{"formula": "am-InGaZnO4", "case": "In atom (bonded to 5 O; 2.67 Å from the defect) at an O vacancy (charge 0; the missing O was bonded to 2 In and 1 Ga; nearest metals Ga at 1.7 Å, In at 1.9 Å, In at 2.7 Å, In at 3.5 Å and In at 3.6 Å)", "xc": "LAK on r2SCAN geometries", "remark": "such values missed their lab check, which had only other elements; a learned potential made the glass", "quadrupole coupling constant C_Q of ¹¹⁵In [MHz]": -296}
{"formula": "amorphous In-Ga-O with In:Ga = 3:1", "case": "In atom (neighbours O at 2.17, 2.19, 2.22, 2.23, 2.23, 2.41 and 2.44 Å; nearest metal In at 3.26 Å; 2.81 Å from the defect) at interstitial H (charge +1; as a hydroxyl; nearest metals In at 2.7 Å, In at 2.8 Å, In at 2.8 Å, Ga at 3.0 Å and In at 3.2 Å)", "xc": "LAK on r2SCAN geometries", "remark": "such values missed their lab check, which had only other elements; a learned potential made the glass; includes a lasting rearrangement of the glass; the sign means little, as η is near 1", "quadrupole coupling constant C_Q of ¹¹⁵In [MHz]": -112, "ηQ": 0.91}
{"formula": "Ru", "sg": "Fm-3m, #225", "case": "Ru-site Cd at the (111) ISF", "xc": "r2SCAN (VASP)", "remark": "not checked against measurements; the reference site may not be converged", "E_seg at the site nearest the fault plane, negative for binding [eV]": 0.738, "E_seg at the most stable site near the fault, negative for binding [eV]": -0.099}
{"formula": "ClF3 adsorption on NH2- and H-covered Si(100)-2×1, one NH2 and one H per dimer, all NH2 on the same side of the row", "case": "coverage 0.85 per nm², reacted: split into Cl (on Si) and 3 × F (on Si), 3 Cl-F bonds opened", "xc": "r2SCAN+rVV10", "remark": "not checked against measurements; other products may be lower", "energy of reactive adsorption from the gas phase, negative for exothermic adsorption [eV]": -11.19}
{"formula": "AlN", "case": "nitrogen-on-aluminum antisite, total spin moment of 0 μB in the 0 charge state and 1 μB in the -1 charge state, with a metastable structure in the -1 charge state", "xc": "r²SCAN", "offset ΔQ of the potential energy curve minima for charge states 0 and -1 [amu^½ Å]": 3.23, "maximum atomic displacement between charge states 0 and -1 [Å]": 0.52}
{"formula": "Co", "sg": "P63/mmc", "case": "Mn on Co's site at the basal ⟨a⟩ edge dislocation, Burgers vector 1/3⟨11-20⟩, line along ⟨1-100⟩, glide plane (0001), one defect per 8.7 Å of line", "xc": "r2SCAN on RPBE geometries", "remark": "this method missed its lab check in other metals; the guest's moment changes sign between sites or methods; this method wrongly puts fcc cobalt below hcp", "binding energy to the dislocation (positive = attractive) [eV]": 0.39}
{"formula": "reaction [Ga(C4H4O6)(H2O)4]⁺ ⇌ [Ga(C4H3O6)(H2O)3] + H2O + H⁺ in aqueous solution", "case": "ligand, in any protonation state: L-tartrate", "xc": "LC-ωPBE-D3(BJ)/SMD//B3LYP-D4 with no outer waters and a literature proton hydration energy", "remark": "the same calculation in ωB97M-V/SMD missed its lab check; the method's mean absolute error on like measurements is 4.1 log units", "pKa (25 °C)": 0.5}
{"formula": "O vacancy near the interface of La-doped HfO2/SiO2 on Si(001)", "case": "0.3 Å into the amorphous SiO2 from interface 3, the second interface of SiO2 with HfO2, total charge +1, reaction: H in the O vacancy → the vacancy + H on a nearby anion", "xc": "r2SCAN + harmonic transition-state theory", "remark": "one path at one site in one model; only H's modes are counted; no tunnelling; not checked against measurements", "forward H/D kinetic isotope effect at 125 °C": 2.1, "forward H/D kinetic isotope effect at 400 °C": 1.7, "hydrogen/deuterium rate ratio of the back reaction at 125 °C": 4.0, "hydrogen/deuterium rate ratio of the back reaction at 400 °C": 2.4}
{"formula": "gas-phase reaction ReCp(CO)3 → ReCp(CO)2 + CO", "xc": "ωB97M-V//PBE0-D3(BJ) in PySCF", "remark": "not checked against measurements", "bond strength as the dissociation enthalpy at T = 298 K [kJ/mol]": 269.2}
{"formula": "a-SiO2 with a surface OH coverage of 4.1 per nm²", "case": "reaction O-H* + Hf(MeCp)2Me(OMe) → O-Hf(MeCp)2(OMe)* + CH4 (Hf(MeCp)2Me(OMe) = methoxo(methyl)bis(methylcyclopentadienyl)hafnium) at a full inhibitor layer of trimethoxy(propyl)silane (bound by Si(nPr)(OMe)3 + H* → SiC5H13O2* + CH4O; 2.8 per nm²), 10 Pa gas pressure, 1.45 nm² cell", "xc": "transition-state theory on HSE06-D3(BJ)//r2SCAN+rVV10", "remark": "not checked against measurements; a structure isn't fully relaxed; from a constrained structure, not a true saddle; one patch of a glass that a learned potential made; the final products' energy is unknown; the slab has a lower form; with estimated vibrations", "log10 of the net rate per site in s⁻¹ at 150 °C, for this reaction in the absence of competing ones": -48.4, "log10 of the net rate per site in s⁻¹ at 250 °C, for this reaction in the absence of competing ones": -39.9, "log10 of the net rate per site in s⁻¹ at 350 °C, for this reaction in the absence of competing ones": -34.1}
{"formula": "vacuum-separated HfO2 (100) slab containing 2 cation layers and constructed from the monoclinic structure (space group P21/c)", "case": "no adsorbates", "xc": "r2SCAN+rVV10", "remark": "the same calculation in HSE06 missed its lab check; the k-mesh can miss a band edge", "mean bulk-based ionization potential (IP) of the top and bottom surfaces [eV]": 7.69}
{"formula": "an isolated pair of neutral Li and Al atoms", "case": "lowest electronic state found, positive if the Al end is positive", "xc": "scalar-relativistic r2SCAN", "electric dipole moment at an internuclear distance of 0.05 Å [D]": -0.46, "electric dipole moment at an internuclear distance of 0.07 Å [D]": -0.85, "electric dipole moment at an internuclear distance of 0.1 Å [D]": -1.40, "electric dipole moment at an internuclear distance of 0.125 Å [D]": -1.73, "electric dipole moment at an internuclear distance of 0.15 Å [D]": -1.95, "electric dipole moment at an internuclear distance of 0.2 Å [D]": -2.10}
{"formula": "RhAl", "sg": "Pm-3m", "case": "free-standing 0.57 nm diameter [110] nanowire, 8 atoms per repeat, as Al4Rh4, 300 K, current along the wire", "xc": "r²SCAN", "remark": "not checked against measurements", "ballistic conductance [G₀]": 3.73, "area-normalized ballistic conductance [×10¹⁵ S/m²]": 1.15, "area-normalized ballistic conductance relative to bulk": 2.80, "conductivity normalised by its bulk value at the same constant τ": 2.54}
{"formula": "thermal ALD of TiAl on Al-terminated γ-TiAl(110) from Ti(CH3)Cl3, then AlH3(N(CH3)3)", "case": "doses: 10 Pa for 2 s then 100 Pa for 10 s, with 5 s purges", "xc": "a mean-field microkinetic model on r2SCAN+rVV10//rev-vdW-DF2 (worse than guessing on published processes)", "remark": "this model missed its lab check; growth from the precursor alone may be false; the model has no sink for the precursor's carbon, so any that stays limits growth; some by-products' volatility is assumed; saturation is unsure, as dense layers rebuild the surface; the slab's lower magnetic state isn't used; the cycles deposit an excess of the co-reactant's metal, off the film's composition; the amount may depend on the film's assumed reach; the co-reactant alone keeps depositing its own metal; the precursor alone deposits more if its residues can form a compound", "net per-cycle Al growth at 300 °C [atoms/nm²]": 130, "net per-cycle Ti growth at 300 °C [atoms/nm²]": 18}
{"formula": "4H-SiC", "case": "oxygen interstitial, total spin moment of 1 μB in the +1 charge state and 0 μB in the 0 charge state, with a metastable structure in the 0 charge state", "xc": "HISS + one-dimensional multiphonon theory with HSE06 coupling", "remark": "the carrier changes its orbital on the way; from an extrapolated curve; such values missed their lab check badly, and real capture can be far faster", "direct multiphonon hole capture cross-section at 300 K, charge state 0 [cm²]": 2.5e-16}
{"formula": "manganese at the [1-10] tilt Σ11 (113) symmetric coincidence-site-lattice grain boundary in FCC Cu", "case": "one impurity atom per 0.85 nm²", "xc": "r²SCAN", "remark": "only its sign was checked against measurements", "change in ideal work of separation per segregant atom, Rice-Wang thermodynamic model, segregant at its most favourable site on either fracture surface (negative if embrittling) [eV]": -0.03, "change in ideal work of separation per area, solute in its most stable free-surface site on either side [J/m²]": -0.01}